At the PBEsol+U level, antiperovskite Ti<sub>3</sub>InN ((111) in-plane biaxial strain of +2.4%) shows a volume of 14.8 Å³/atom.
According to r2SCAN, tetragonal AuMn3N [P-4m2, tetragonal] (remark: doubtful: it includes the strain energy of another functional's geometry) has an energy of formation of -0.37 eV/atom.
According to PBEsol, α-lithium nitride ((0001) in-plane biaxial strain of -1.2%) (remark: doubtful) has a mean electron mass of 0.36 m_e.
According to r2SCAN, Li7SbO6 [R3] has a mean electron mass of 0.69 m_e.
According to N12, cubic VPd<sub>3</sub> [No. 221] (moments aligned ↑↑↓↓) has a net moment of 0.00 μB/atom.
Experimentally, unstrained CuInSe2 (chalcopyrite, I-42d) has a density of 5.89 g/cm³. According to r2SCAN, rhombohedral CuInSe<sub>2</sub> (copper indium diselenide) [No. 166] ((0001) in-plane biaxial strain of -1.5%) has a lattice constant a of 3.812 Å, a lattice constant c of 18.98 Å, a density of 7.015 g/cm³, a mean distance to the nearest neighbour of 2.674 Å, a shortest distance from In to its first shell of neighbours of 2.788 Å and a longest distance from In to its first shell of neighbours of 2.788 Å.
In experiments on HgS (α (cinnabar), P3121), the formation enthalpy is -58.2 kJ/mol (298 K). At the HSE06 level, trigonal HgS (mercuric sulfide) [No. 156] (remark: doubtful: it includes the strain energy of another functional's geometry) shows an energy of formation of -0.21 eV/atom.
According to PBEsol, tetragonal TiNi<sub>2</sub>Pt [No. 123] has a density of 11.96 g/cm³, a mean distance to the nearest neighbour of 2.603 Å, a lattice constant a of 3.691 Å, a lattice constant c of 3.672 Å and a mean distance from the Ni site to its 12 nearest neighbours of 2.605 Å.